Simulation summary

compound & symmetry & system & functional & remark & result \\
\hline
F occupying the oxygen site in amorphous 2:1:3 In-Ga-Zn oxide & - & averaged over sites, Fermi level at EC, chemical potentials from ½F₂ and ½O₂ & HISS & a learned potential made the glass; not checked against measurements; some of its traps are shallow in r2SCAN, and may ionise in a larger cell & formation energy of the defect in the -1 charge state 0.56 eV \\
rutile MgF₂ & P4₂/mnm, tetragonal & Zr_Mg & HSE06 & - & luminescence band width at 300 K for capture of a hole by the defect with charge +1 0.84 eV \\
gaseous CHFBr2 & - & name: dibromofluoromethane & ωB97M-V//ωB97X-D3(BJ) & - & E(cation//rearranged cation) − E(cation//neutral) -0.45 eV \\
NH₂/NH-terminated amorphous Si₃N₄ (4.3 NH₂/nm², 4.3 NH/nm²) & - & reaction [C2H3O2]* + Hf(NMe2)4 → NMe2* + [C2H3O2]Hf(NMe2)3 (Hf(NMe2)4 = tetrakis(dimethylamido)hafnium) at a full inhibitor layer of acetic acid (bound by AcOH + NH2* → C2H3O2* + NH3; 4.3 per nm²), A = 1.16 nm² per cell & r2SCAN+rVV10 & not checked against measurements; its edge-sharing tetrahedra may be unusually reactive; one patch of a glass that a learned potential made; the slab has a lower form & ΔEr for forming the adsorbed products from the non-interacting reactants -1.39 eV; reaction energy between isolated reactants and isolated products -0.65 eV \\